According to DFT-PBEsol, the (11-20) facet of Sc₂TeS [P6₃/mmc, hexagonal] (d_slab = 7.6 Å) has a density of states within about 0.4 eV of the Fermi level of 0.717 states/eV per atom.
At the r2SCAN+rVV10 level, a neutral vacant niobium site (site 2 of 4) in Nb₄WCr₃N₄ [P4mm, tetragonal] (calculated in a cell of 48 atoms) shows a density of states within about 0.4 eV of the Fermi level of 0.383 states/eV per atom.